First-principles data

Compound & Symmetry & Case & Functional & Remark & Result \\
\hline
Ni2In-type MnFeGe & P6$_{3}$/mmc, hexagonal & +3% uniaxial strain parallel to [1$\bar{1}$00] & PBEsol & - & DOS within ~0.2 eV of E$_{F}$ 0.764 states/eV per atom; degree of spin polarisation around E$_{F}$ 1.20 %; maximum local spin moment 2.213 μ_B; strain energy 6.075 meV atom⁻¹; uniaxial tensile stress (negative in compression) 5.072 GPa \\
HfZr$_{2}$Ag & P4/mmm, tetragonal & +2% (110) biaxial strain & LAK & - & DOS within ~0.2 eV of E$_{F}$ 0.782 states/eV per atom; average band velocity magnitude at E$_{F}$ 2.689 10⁵ m/s \\
Zr$_{2}$Si & I4/mcm, tetragonal & -2.4% uniaxial strain parallel to [110] & PBEsol & - & DOS within ~0.2 eV of E$_{F}$ 0.576 states/eV per atom; strain energy 7.470 meV atom⁻¹; uniaxial tensile stress (negative in compression) -4.910 GPa \\
Al$_{7}$PAs$_{2}$Sb$_{4}$ & R3m, rhombohedral & - & evGW0@PBEsol & - & calculated bandgap 1.12 eV \\
PbSnCdSe$_{3}$ & I4mm, tetragonal & - & PBEsol & - & ΔE$_{f}$ -0.46 eV per atom \\
L12 USn$_{3}$ & - & - & MACE-MPA-0 (machine-learned potential) & not the ground state & G$_{Hill}$ 25.81 GPa; VRH-averaged elastic modulus E 70.18 GPa; single-crystal elastic constant C11 106.3 GPa; single-crystal elastic constant C12 71.65 GPa; single-crystal elastic constant C44 33.74 GPa; Poisson's ratio (Voigt–Reuss–Hill average) 0.359 \\
RhTeBr & P3m1 & - & BEEF-vdW & - & atomic volume 27.9 A^3/atom \\
C$_{5}$FeO$_{5}$ & C2/c, monoclinic & pressurized to 2 GPa & HSE06+D3 & doubtful & hole effective mass m$_{h}$* harmonically averaged over directions 5.294 m_0 \\